Simulation summary

MgZn2O3 (Cm) (Cm order with 39% unlike pairs) was studied in MACE-MPA-0 (machine-learned potential), where its energy of formation equals -2.0 eV/atom.

Cu2ZnSnO4 (P-3m1) was studied in PBEsol, where its energy of formation equals -0.9 eV/atom.

MnW3 (R-3m) was studied in PET-OMat-S (machine-learned potential), where its energy of formation equals 0.1 eV/atom.

An ultrathin sheet of ReWNbS6 was studied in PET-OMAD-S (machine-learned potential), where its energy of formation equals -0.9 eV/atom.

GaInMn6C2 (P4/mmm) was studied in PBE, where its energy of formation equals -0.1 eV/atom.

MnAg7As4 (P-42m) was studied in PBEsol (remark: doubtful: it includes the strain energy of another functional's geometry), where its energy of formation equals 0.2 eV/atom.

Within AM05, SnGe (P2) is found to have an energy of formation of 0.1 eV/atom.

Within MACE-MPA-0 (machine-learned potential), Ta5NbN6 (R3) (remark: doubtful: it relaxed to a cell whose proportions differ from the given one's by over 8%) is found to have an energy of formation of -0.8 eV/atom.

Al4TeSe2S (P3m1) was studied in LDA, where its energy of formation equals -0.7 eV/atom.

Within PBEsol, ZrGeSiO6 (P2) is found to have an energy of formation of -2.6 eV/atom.

AlInSb2 (P-4m2) was studied in PET-OMat-S+D3(BJ) (machine-learned potential), where its energy of formation equals 0.0 eV/atom.

ZnTl2Br4 (P21) was studied in PBE, where its energy of formation equals -1.0 eV/atom.

Within PBEsol, TiMoN2 (P-6m2) is found to have an energy of formation of -1.2 eV/atom.

Within r²SCAN, Al2SeS (P-6m2) (remark: doubtful: it includes the strain energy of another functional's geometry) is found to have an energy of formation of -0.9 eV/atom.

SnTiPb2O6 (P4/mmm) was studied in WC, where its energy of formation equals -1.9 eV/atom.

WSnO5 (I4mm) was studied in PBEsol, where its energy of formation equals -1.7 eV/atom.